Computed values

TaN in P6̄m2, No. 187 (at the lattice parameters of VN) was studied in PBEsol, where its calculated energy gap equals 0.0 eV. Measurements on unstrained TaN (ε, hexagonal, P-62m) find a band gap of 0 eV (a metal, no gap).